First-principles data

Y2SnTe4 [P-1], Pb substituting for Sn, 1 in 5 / r2SCAN / a-axis lattice constant: 4.416 angstrom / unit-cell edge length b: 7.643 angstrom / unit cell dimension c: 8.583 angstrom / average distance from the impurity site to the 6 nearest atoms: 3.242 angstrom / relative change in mean atomic volume: 0.536 %
Sc2S3 (scandium sulfide) [Fddd, no. 70], La incorporated on the Sc sublattice (site 2 of 2), dopant: La, 6.25% / HSE06 / a-axis lattice constant: 7.547 angstrom / unit-cell edge length b: 10.55 angstrom / unit cell dimension c: 22.16 angstrom / average distance from the impurity site to the 6 nearest atoms: 2.784 angstrom / relative change in mean atomic volume: 3.336 %
Hg2Zn2STe3 [Cm] / HSE06 / a-axis lattice constant: 16.21 angstrom / unit-cell edge length b: 4.382 angstrom / unit cell dimension c: 7.554 angstrom / crystal density: 6.622 g cm⁻³ / average nearest-neighbor distance: 2.568 angstrom / conventional unit cell angle β: 117.7 deg
intermetallic SrAgCu [I-4m2, no. 119], Pt incorporated on the Cu sublattice, 1 of 10 replaced / r2SCAN / a-axis lattice constant: 4.338 angstrom / unit cell dimension c: 15.78 angstrom / average distance from the impurity site to the 3 nearest atoms: 2.619 angstrom / relative change in mean atomic volume: 0.279 %
Cd5S6Te2Zn3 [R3m, no. 160], Sb incorporated on the Cd sublattice (site 5 of 5), 1 of 15 replaced / r2SCAN / a-axis lattice constant: 4.137 angstrom / unit cell dimension c: 82.66 angstrom / average distance from the impurity site to the 4 nearest atoms: 2.780 angstrom / relative change in mean atomic volume: 0.957 %
SrNiSi2 (strontium nickel silicide) [P21/m, no. 11] / PBEsol / a-axis lattice constant: 4.231 angstrom / unit-cell edge length b: 4.005 angstrom / unit cell dimension c: 8.656 angstrom / crystal density: 4.727 g cm⁻³ / average nearest-neighbor distance: 2.521 angstrom / average distance from Si to its 3 nearest neighbors: 2.377 angstrom
Ca2Al2O5 [Ima2], Ge substituting for Al (4-fold site), 1 in 8 / r2SCAN / a-axis lattice constant: 14.78 angstrom / unit-cell edge length b: 5.330 angstrom / unit cell dimension c: 5.203 angstrom / average distance from the impurity site to the 4 nearest atoms: 1.864 angstrom / relative change in mean atomic volume: 0.977 %
HfTi3Al2C2 [P3m1], Mg substituting for Ti (site 3 of 3), 1 in 12 / r2SCAN / a-axis lattice constant: 3.121 angstrom / unit cell dimension c: 13.93 angstrom / average distance from the impurity site to the 3 nearest atoms: 2.264 angstrom / relative change in mean atomic volume: 0.845 %